DFT results

According to HSE06, rhombohedral ordered Mg0.6Zn0.4S0.6Se0.4 in R3m (at 2 GPa) has a calculated smallest direct gap of 3.269 eV.
At the B1WC level, orthorhombic beryllium zinc sulfide (BeZnS2) in Pmc2_1 shows a calculated smallest direct gap of 4.460 eV.